DFT results

## F on O's site in amorphous InGaZnO4 of low density (4.75 g/cm³), at an O site originally bonded to Ga at 1.82 Å, In at 2.07 Å, In at 2.17 Å
HISS results
remark: a learned potential made the glass; not checked against measurements; one site in one model
Fermi level, counted upwards from the conduction band minimum, at which the ion takes two electrons and parts into a neutral O vacancy and a distant ion (charge +1): -0.08 eV